Formula; Space group; Case; Method; Remark; Defect formation energy [eV]
hexagonal Zr6MnIn2; P-62m; neutral In on the Zr site (14-fold site), 27-atom cell, chemical potentials of the pure elements; hybrid DFT (HSE06); doubtful: it includes the strain energy of another functional's geometry; -0.10
Ge7Si; P21/m; neutral Ge vacancy (site 2 of 7), 64-atom cell, Ge-rich; r²SCAN+SOC; doubtful: it includes the strain energy of another functional's geometry; 2.70
rhombohedral Mg3Al2Se6; R3; neutral interstitial Al, 33-atom cell, chemical potentials of the pure elements; DFT (PBEsol); -; 1.78
trigonal Zn4S2SeTe; P3m1; neutral Te vacancy defect (site 1 of 2), 48-atom cell, chemical potentials of the pure elements; DFT (r2SCAN); -; 2.24
monoclinic TlAlF4; C2/c; neutral F vacancy defect (2-fold site), 24-atom cell, chemical potentials of the pure elements; SevenNet-0 (machine-learned potential); -; 5.25
cubic Cs2HgF6; Fm-3m; neutral F vacancy defect, 36-atom cell, chemical potentials of the pure elements; DFT-LDA; doubtful: it includes the strain energy of another functional's geometry; 0.94
monoclinic Zr4N3; C2/m; neutral H interstitial, zirconium-rich, 42 atoms/cell; DFT-LDA; doubtful: it includes the strain energy of another functional's geometry; -0.90
monoclinic MgSc2TaN4; P2/m; neutral Sc vacancy defect (site 2 of 2), 32-atom cell, chemical potentials of the pure elements; hybrid DFT (HSE06); doubtful: it includes the strain energy of another functional's geometry; 5.19
monoclinic Sn2Ge5Si; Pm; neutral Sn vacancy defect (next to 2 Ge and 2 Si), 32-atom cell, chemical potentials of the pure elements; hybrid DFT (HSE06); doubtful: it includes the strain energy of another functional's geometry; 3.68
tetragonal Sc2Pt9Zn; P4/mmm; neutral Pt vacancy defect (site 1 of 4), 24-atom cell, chemical potentials of the pure elements; hybrid DFT (HSE06); doubtful: it includes the strain energy of another functional's geometry; 1.96
hexagonal Fe3In; P6_3/mmc; neutral In vacancy defect, indium-rich, 24 atoms/cell; DFT (PBEsol); -; 2.82
tetragonal TiNbMo2Al12; I4/mmm; neutral N interstitial, 32-atom cell, chemical potentials of the pure elements; DFT (r2SCAN); -; 0.09
orthorhombic ZnBiInS4; Imma; neutral S vacancy defect (next to 1 Bi, 2 In and 1 Zn), 28-atom cell, chemical potentials of the pure elements; DFT-LDA; doubtful: it includes the strain energy of another functional's geometry; 1.91
orthorhombic Pt3Ni2CuAl6; Cmmm; neutral Al vacancy defect (next to 6 Al, 4 Ni and 4 Pt), 24-atom cell, chemical potentials of the pure elements; hybrid DFT (HSE06); doubtful: it includes the strain energy of another functional's geometry; 2.08
monoclinic Ti3C2O; C2/m; neutral C vacancy defect (site 3 of 3), 36-atom cell, chemical potentials of the pure elements; BEEF-vdW; doubtful: it includes the strain energy of another functional's geometry; 1.84
triclinic Ta8Nb5; P-1; neutral Ta on the Nb site (site 3 of 3), tantalum-rich, 26 atoms/cell; hybrid DFT (HSE06); doubtful: it includes the strain energy of another functional's geometry; 0.01
orthorhombic Ga5Al3AsSb7; Pmm2; neutral Ga on the Al site (site 3 of 3), 32-atom cell, chemical potentials of the pure elements; r²SCAN+D4; -; 0.22
trigonal InGaP2; P3m1; neutral In vacancy defect, 36-atom cell, chemical potentials of the pure elements; MACE-MPA-0 (machine-learned potential); -; 2.24
Nb2VMo; F-43m; neutral V vacancy, 32-atom cell, from the pure elements; DFT (PBEsol); -; 3.06
Ca2SnGeSe4; P2/m; neutral Se vacancy (next to 3 Ca, 1 Ge and 2 Sn), 32-atom cell, from the pure elements; r²SCAN+rVV10; doubtful: it includes the strain energy of another functional's geometry; 3.04
Sn3PtS4Se4; P1; neutral Se vacancy (site 1 of 4), 24-atom cell, from the pure elements; rVV10; -; 0.99
Ag4GeSb3Te8; R-3m; neutral Ag vacancy (site 2 of 2), 32-atom cell, from the pure elements; hybrid DFT (HSE06); doubtful: it includes the strain energy of another functional's geometry; 0.10
cubic ZrCu4Zn; F-43m; neutral Zr on the Cu site, 24-atom cell, chemical potentials of the pure elements; hybrid DFT (HSE06); doubtful: it includes the strain energy of another functional's geometry; 2.63
trigonal In8P3As5; P3m1; neutral As vacancy defect (site 4 of 5), 48-atom cell, chemical potentials of the pure elements; PBEsol+D3(BJ); doubtful: it includes the strain energy of another functional's geometry; 2.52
BaPb2I6; R-3m; neutral Ba vacancy, 36-atom cell, from the pure elements; HSE06+D3(BJ); doubtful: it includes the strain energy of another functional's geometry; 8.74
tetragonal AgZn4; I4/mmm; neutral Zn vacancy defect (next to 12 Zn), silver-rich, 25 atoms/cell; DFT (PBEsol); doubtful; 0.44
In6GaPAs6; Imm2; neutral As vacancy (site 1 of 6), 28-atom cell, from the pure elements; r²SCAN+SOC; doubtful: it includes the strain energy of another functional's geometry; 2.69
orthorhombic WMoGe4; Cmmm; neutral Ge vacancy defect (next to 5 Ge, 3 Mo and 2 W), 36-atom cell, chemical potentials of the pure elements; PET-OMat-S (machine-learned potential); -; 1.38
Ti4NbAl11; P4mm; neutral Ti vacancy (site 4 of 4), 64-atom cell, from the pure elements; hybrid DFT (HSE06); doubtful: it includes the strain energy of another functional's geometry; 1.94
trigonal Ga4NP2As; P3m1; neutral As vacancy defect, 32-atom cell, chemical potentials of the pure elements; hybrid DFT (HSE06); doubtful: it includes the strain energy of another functional's geometry; 2.71
La2AuGa7; P-4m2; neutral Ga vacancy (site 1 of 5), 30-atom cell, from the pure elements; DFT (r2SCAN); -; 0.79
rhombohedral SrLa2HfO6; R3; neutral La vacancy defect (site 1 of 2), 40-atom cell, chemical potentials of the pure elements; DFT (r2SCAN); -; 12.42